Simulation summary

Q: What does DFT (r2SCAN) give for the Σ11 (995)/(-3 -3 13)[1-10] asymmetric tilt grain boundary in fcc Al (remark: a lower structure may exist)?
A: The shortest Al-Al contact is 2.59 Å.